Simulation summary

At the WC level, TiNbRu4Al2 [P4/mmm, no. 123] (+1% equibiaxial strain in (001)) shows an electronic density of states near the Fermi level (within about 0.2 eV) of 0.641 states/eV per atom.
According to GGA-PBEsol, W2MoSi6 [C2/m, no. 12] (-4.5% equibiaxial strain in (001)) has an electronic density of states near the Fermi level (within about 0.2 eV) of 0.115 states/eV per atom.
At the SCAN level, TiNbO4 [P-4m2] (on the lattice of TiGeO4) shows an electronic density of states near the Fermi level (within about 0.2 eV) of 0.470 states/eV per atom, a degree of spin polarisation around EF of 99.93 % and a largest local magnetic moment (spin contribution) of 0.627 μ_B.
At the LDA level, ordered HgTe0.5S0.5 [Fmmm, no. 69] shows an electronic density of states near the Fermi level (within about 0.2 eV) of 0.463 states/eV per atom.